optB88-vdW//r2SCAN+rVV10 run on methylated amorphous SiO2 with 2.8 Si-CH3/nm² and 1.4 OH/nm² (model of SiOCH), reaction O-[C3H9Si]* + NiCp2 → O-Ni(C5H5)* + [C3H9Si]C5H5 (NiCp2 = bis(cyclopentadienyl)nickel) at a full inhibitor layer of (dimethylamino)trimethylsilane (bound by SiMe3(NMe2) + H* → SiC3H9* + C2H7N; 0.7 per nm²), in-plane cell area 1.45 nm² (remark: not checked against measurements; an unconfirmed saddle; its electronic state is in doubt; one patch of a glass that a learned potential made; the slab may have a lower form) finished: energy of the transition state with respect to the separated reactants = 2.00 eV, energy barrier with respect to the adsorbed state = 2.77 eV
transition-state theory on rev-vdW-DF2//r2SCAN+rVV10 run on bare W(110), reaction HfCp(NMe2)3 → Hf(C5H5)(NMe2)2* + NMe2* (HfCp(NMe2)3 = (cyclopentadienyl)tris(dimethylamido)hafnium) at a full inhibitor layer of 1-octanethiol (bound by OctSH → C8H17S* + ½ H2; 6.1 per nm²), 1.48 nm² cell, gas at 10 Pa (remark: not checked against measurements; a structure isn't fully relaxed; a surface atom is drawn up, over an unknown barrier; from a constrained structure, not a true saddle; with estimated vibrations) finished: log k (base 10, k in s⁻¹) for the surface reaction from the adsorbed state at 250 °C = -99.0
transition-state theory on HSE06-D3(BJ)//r2SCAN+rVV10 run on amorphous Si3N4 with 4.3 NH2 and 4.3 NH per nm², reaction N-H* + Co(iPr-amd)2 → N-Co(iPr-amd)* + HiPr-amd (Co(iPr-amd)2 = bis(N,N'-diisopropylacetamidinato)cobalt), 2.33 nm² cell, gas at 10 Pa (remark: not checked against measurements; its edge-sharing tetrahedra may be unusually reactive; one patch of a glass that a learned potential made; the slab has a lower form) finished: Arrhenius activation energy of the gaseous product's desorption step, 250 °C = 0.89 eV, log10(k_des/s⁻¹) of the gaseous product at 250 °C = 10.8
optB88-vdW//r2SCAN+rVV10 run on (2×2)-O/Ru(0001) with 1/4 ML of O at hcp sites, reaction Ru(EtCp)2 → C14H17Ru* + H* (by C-H scission, with the H going to the surface's O; Ru(EtCp)2 = bis(ethylcyclopentadienyl)ruthenium) at a full inhibitor layer of butanethiol (bound by BuSH → C4H9S* + ½ H2; 5.7 per nm²), in-plane cell area 1.76 nm² (remark: not checked against measurements; from a constrained structure, not a true saddle; the inhibitors move aside, over an unknown barrier) finished: energy of the transition state with respect to the separated reactants = 4.45 eV, energy barrier with respect to the adsorbed state = 5.11 eV, shift of the transition-state energy by the inhibitor, inhibited less uninhibited surface, each at its best site = 5.17 eV
transition-state theory on rev-vdW-DF2//r2SCAN+rVV10 run on bare Co(0001) slab, reaction Ru(tmm)(CO)3 → C7H5O3Ru* + H* (by C-H scission; Ru(tmm)(CO)3 = tricarbonyl(trimethylenemethane)ruthenium) at a full inhibitor layer of trimethoxy(propyl)silane (bound by Si(nPr)(OMe)3 → SiC6H15O3* + ½ H2; 1.4 per nm²), 1.47 nm² slab cell, gas phase at 10 Pa (remark: not checked against measurements; from a constrained structure, not a true saddle; the inhibitors move aside, over an unknown barrier; the rate leaves out the wait in a deeper state, so may be far too fast; the top may be a constrained point on the way into the layer; with estimated vibrations) finished: log10 of the net rate per site in s⁻¹ at 150 °C, ignoring competing reactions = -3.4, log10 of the net rate per site in s⁻¹ at 250 °C, ignoring competing reactions = -2.9, log10 of the net rate per site in s⁻¹ at 350 °C, ignoring competing reactions = -2.5
HSE06-D3(BJ)//r2SCAN+rVV10 run on amorphous HfO2 with 6.7 OH/nm², reaction O-H* + HfCp(NMe2)3 → O-Hf(C5H5)(NMe2)2* + HNMe2 (HfCp(NMe2)3 = (cyclopentadienyl)tris(dimethylamido)hafnium) at a full inhibitor layer of 1-hexyne (bound by BuCCH + OH* → C6H9* + H2O; 5.0 per nm²), in-plane cell area 1.19 nm² (remark: not checked against measurements; from a constrained structure, not a true saddle; one patch of a glass that a learned potential made) finished: energy of the transition state with respect to the separated reactants = 7.28 eV, energy barrier with respect to the adsorbed state = 8.10 eV, shift of the transition-state energy by the inhibitor, inhibited less uninhibited surface, each at its best site = 9.02 eV
transition-state theory on optB88-vdW//r2SCAN+rVV10 run on bare Cu(111) slab, reaction C4H9S* → C4H9* + S* at a full inhibitor layer of butanethiol (bound by BuSH → C4H9S* + ½ H2; 6.1 per nm²), in-plane cell area 1.48 nm² (remark: r2SCAN+rVV10 missed its lab check on layers' densities and losses; the product can fall back, so it assumes a further step that takes 1 s; the products may lie far above their lowest places; with estimated vibrations) finished: log10 of the net rate per site in s⁻¹ at 150 °C, ignoring competing reactions = -14.4
r2SCAN+rVV10 run on amorphous TiO2 slab with a surface OH density of 4.1 nm⁻² after a single ligand exchange between Mo(NMe2)4 and O-H* giving O-Mo(NMe2)3* and Me2NH, reaction Mo(NMe2)3* + H2 → MoH(NMe2)2* + HNMe2, in-plane cell area 1.46 nm² (remark: one patch of a glass that a learned potential made; the precursor's own reaction is doubtful) finished: net Bader charge of the reacting Mo atom at the TS = 2.00 e, net Bader charge of the reacting N atom at the TS = -1.14 e